First-principles data

(0001)-oriented wurtzite Al0.86Sc0.14N between shorted (111)-oriented copper electrodes, fcc copper constrained to the film's in-plane cell, ordered alloy 8 cationic layers thick with minority cations along zigzag chains, one domain, sharp interfaces, polarization directed away from the electrode next to the first layer | r²SCAN+rVV10 (remark: not checked against measurements) | out-of-plane polar shift between the cation and anion sublattices at cation layer 1 0.54 Å | out-of-plane polar shift between the cation and anion sublattices at cation layer 2 0.55 Å | out-of-plane polar shift between the cation and anion sublattices at cation layer 3 0.55 Å | out-of-plane polar shift between the cation and anion sublattices at cation layer 4 0.55 Å | out-of-plane polar shift between the cation and anion sublattices at cation layer 5 0.55 Å | out-of-plane polar shift between the cation and anion sublattices at cation layer 6 0.55 Å
gas-phase reaction MoOF4 → MoOF3 + F | CCSD(T)//PBE0-D3(BJ) | bond dissociation energy at 298 K (as an enthalpy) 422.2 kJ/mol
Pt (platinum) in Fm-3m, cubic, unsupported (110) film with a thickness of 1.11 nm, made, 8 monolayers | DFT-PBEsol | Fermi-level DOS per atom 2.09 states/(eV atom)
reaction MoO2Cl2* + SiCl3* → MoO2Cl* + SiCl4* on Mo/Si-terminated tetragonal MoSi2(110) | rev-vdW-DF2 (remark: this method puts whole depositions too far uphill) | ΔE_rxn (species adsorbed separately) 0.53 eV
interstitial Cl in amorphous In-Ga-O with an In/Ga atomic ratio of 2/1, at a site where it rests at charge -1 as a chloride ion, with Cl bonded to Ga at 2.51 Å, Fermi level at the conduction band minimum, against ½Cl2 | DFT-r2SCAN (remark: a learned potential made the glass; not checked against measurements; one site in one model) | E^f (q = -1) -0.25 eV
HCOOH* dissociation into HCO* and OH* on O-precovered Mo(110) (10.7 O/nm²), surface cell area 1.12 nm² | RPBE//rev-vdW-DF2 (remark: the layer rearranges into a lower form than its reference; the layer has a lower arrangement that the search missed; the barrier may be far too high, as the path may not begin at the reactant's lowest pose; counts from the reactant's rearranged layer; the top may be too high, as its layer is in a higher form than the reactant's) | E_a from the adsorbed reactant 1.16 eV
a-InGaZnO (In:Ga:Zn = 5:1:6), In atom (bonded to 5 O; 4.00 Å from the defect) at an O vacancy holding one H (charge -1; as H on metal; the missing O was bonded to 1 In, 1 Ga and 1 Zn; nearest metals Ga at 1.8 Å, Zn at 2.1 Å, In at 2.7 Å, In at 3.0 Å and Zn at 3.0 Å) | HSE06 on r²SCAN geometries (remark: such values missed their lab check, which had only other elements; a learned potential made the glass; it may ionize in a larger cell; metals trap two of the electrons, and in HSE06 such forms are almost never as stable as charge +1; includes a lasting rearrangement of the glass) | ¹¹⁵In nuclear quadrupole coupling constant (C_Q) 314 MHz
beta-ZrF4 (100), reaction Zr* + 4 F* + 4 CH3OH(g) → Zr vacancy + Zr(OCH3)4(g) + 4 HF(g) at a top Zr atom (originally bonded to 6 F), 1.54 nm² surface cell | rev-vdW-DF2//r²SCAN+rVV10 (remark: r2SCAN+rVV10 missed its lab check on which materials etch) | overall reaction energy per removed atom 4.38 eV
Σ3 (111)[1-10] symmetric tilt grain boundary (coherent twin) in fcc Au | r²SCAN + Landauer transport (remark: this method missed its lab check) | resistance–area product (RA) 0.0324 fΩ m² | ⟨R⟩, average electron reflection probability 2.66 % | Landauer conductance per unit cross-sectional area 0.8226 ×10¹⁵ S/m²
quartz (silica) in P3221, trigonal, Cu dopant on a Si site | DD-RSH-CAM (remark: the carriers may be the host's own; a charge may not be stable; this method missed its lab check) | maximum stable charge state, q_max 1 e
dissociation of cyclo[C(CH3)(SiI3)CHCHCHCH]* into cyclo[C(CH3)(SiI2)CHCHCHCH]* and I* on Sc/Si-terminated ScSi(010) (c < a < b setting) | optB88-vdW//rev-vdW-DF2 (remark: the same calculation in rev-vdW-DF2 missed its lab check; it probably has a faster way to split; no saddle, as the path falls straight to the products; a reactant or product has no intact minimum) | E_max of the proposed path vs. gas-phase reactant -3.35 eV
bond scission in adsorbed NCCN to give 2 CN* on Ru(0001) | rev-vdW-DF2 | C···C distance in the TS, breaking bond 1.94 Å | magnitude of the imaginary frequency at the transition state in the rigid-slab approximation 368 cm^-1 | net charge on the adsorbate at the saddle point (Bader partitioning) -1.36 e | ZPE correction to E_a,fwd -0.08 eV
*CH2CH → *C2H2 + *H on RuAl(100) (Al-terminated) | rev-vdW-DF2 (remark: this method missed its lab check) | E_a from the adsorbed reactant 1.08 eV
a-InGaZnO (In:Ga:Zn = 2:2:1), O atom (bonded to 1 In and 2 Ga; 3.10 Å from the defect) at interstitial H (charge -1; as H on metal; nearest metals In at 1.9 Å, In at 2.0 Å, Zn at 2.5 Å, Ga at 2.7 Å and Zn at 3.1 Å) | DFT-r2SCAN (remark: such values missed their lab check; a learned potential made the glass; usually not the lowest form at this charge; includes a lasting rearrangement of the glass; the sign means little, as η is near 1) | ¹⁷O quadrupolar coupling constant C_Q -4.14 MHz | asymmetry parameter of the nuclear quadrupole interaction 0.90
reaction HCHO(g) + e⁻ → HCO⁺(g) + H(g) + 2e⁻ | ωB97M-V//ωB97X-D3(BJ) (remark: not checked against measurements) | 0 K thermochemical threshold energy 11.90 eV
GaN(0001), with three Cl for every four top Ga atoms, etch step *GaCl2 + HF(g) → *GaCl2-F + H (on 1 N) (HF splitting its H-F bond), 1.05 nm² surface cell | RPBE//r²SCAN+rVV10 (remark: not checked against measurements; a barrierless path may exist; a higher saddle may lie on the way; other bonds change too; the polar slab has an unscreened field; the product isn't quite the equation's; the saddle covers only a later part of the step; the saddle covers only part of the step) | activation energy of the reverse reaction 0.64 eV
dissociation of adsorbed IrO into adsorbed Ir and O on Ir(111) | r²SCAN+rVV10//rev-vdW-DF2 (remark: the same calculation in rev-vdW-DF2 missed its lab check; a much lower path may exist) | E_a from the adsorbed reactant 1.81 eV
Cu2Al3 in P-3m1, trigonal, vacancy on the Al sublattice, Wyckoff position 1a of Al | PBEsol + defect scattering theory (remark: not checked against measurements) | average residual resistivity per at.% over crystal directions, dilute limit 11.1 μΩ cm per at.%
dissociation of adsorbed CH2C(CH)OH into adsorbed CH2C(CH)O and H on Rh(111) | RPBE//rev-vdW-DF2 | E_a from the adsorbed reactant 1.00 eV
SbOCl2 + Cl⁻ channel of DEA to gaseous SbOCl3 | r²SCAN-D4//ωB97X-D3(BJ) (remark: not checked against measurements) | 0 K thermochemical threshold energy -0.94 eV
(Li, Y)-codoped w-ZnO with Li on 4.17% and Y on 4.17% of cation sites, fully relaxed, single Zn44Li2Y2O48 SQS, single domain | DFT-r2SCAN (remark: not checked against measurements) | elastic tensor component C11 194 GPa | elastic tensor component C12 119 GPa | elastic tensor component C13 107 GPa | elastic tensor component C33 187 GPa | elastic tensor component C44 37 GPa
4H-silicon carbide, interstitial Mo | G₀W₀@r²SCAN + r²SCAN relaxation energies (remark: a lower state may be missing; less sure for a partly filled d or f shell; a charge may not be stable; an unsure finite-size correction; the host's gap may be too narrow; not converged with the cell's size; not checked against measurements) | (3+/4+) CTL above the VBM 0.02 eV
gas-phase dissociative electron attachment e⁻ + SiMe(CF3) → Si(CF3) + CH3⁻ | r²SCAN-D4//ωB97X-D3(BJ) (remark: not checked against measurements) | 0 K thermochemical threshold energy 3.18 eV
electron-impact ion-pair formation from gas-phase RhF4 giving RhF3⁺ and F⁻ | B2GP-PLYP-D3(BJ)//ωB97X-D3(BJ) (remark: not checked against measurements; a ground state's spin is unsure) | 0 K thermochemical threshold energy 10.79 eV